Computed values

Q: What does r²SCAN+rVV10 give for a neutral Co-on-B antisite in LaFeCoB2 (I-4m2) (25-atom cell, from the pure elements)?
A: The defect formation energy is 2.97 eV.